## Bi2 Ca1 Mg2 (P-3m1, #164)
DFT-r2SCAN results
formation energy per atom: -0.70 eV per atom